Simulation summary

TaPtSe$_{4}$ (P$\bar{3}$m1, trigonal), (1,1) superlattice; BEEF-vdW (remark: doubtful: it relaxed to a cell whose proportions differ from the given one's by over 8%); near-Fermi-level density of states (DOS, window half-width ≈ 0.4 eV): 0.328 states/eV per atom
Mn6O (P-31m); GAM; near-Fermi-level density of states (DOS, window half-width ≈ 0.4 eV): 1.228 states/eV per atom
Zr$_{2}$CN (P4/mmm, tetragonal), (1,1) superlattice; LDA; near-Fermi-level density of states (DOS, window half-width ≈ 0.4 eV): 0.262 states/eV per atom
AlB2-type lutetium diboride; r2SCAN; near-Fermi-level density of states (DOS, window half-width ≈ 0.4 eV): 0.257 states/eV per atom; VRH shear modulus G: 183.9 GPa; isotropic Young's modulus in the Voigt–Reuss–Hill (VRH) scheme: 413.0 GPa; second-order elastic constant C$_{11}$: 444.9 GPa; second-order elastic constant C$_{12}$: 45.75 GPa; second-order elastic constant C$_{13}$: 74.14 GPa
Nb6TeS (F4132), 2 + 2 superlattice; OFR2; near-Fermi-level density of states (DOS, window half-width ≈ 0.4 eV): 0.599 states/eV per atom
BaBiN$_{3}$ (Pm$\bar{3}$m, cubic); LDA; near-Fermi-level density of states (DOS, window half-width ≈ 0.4 eV): 1.032 states/eV per atom
CrFe$_{2}$Co (I$\bar{4}$m2, tetragonal); vdW-DF2; near-Fermi-level density of states (DOS, window half-width ≈ 0.4 eV): 1.361 states/eV per atom; spin polarisation of the electronic states near the Fermi level: -6.52 %; largest on-site spin moment: 0.571 μB
Mg$_{2}$Au$_{4}$AlGa (P$\bar{6}$m2, hexagonal), (2,2) superlattice; PBEsol+D3(BJ) (remark: doubtful: differences from other cells or methods may come from unequal k-meshes, smearings or other settings); near-Fermi-level density of states (DOS, window half-width ≈ 0.4 eV): 0.204 states/eV per atom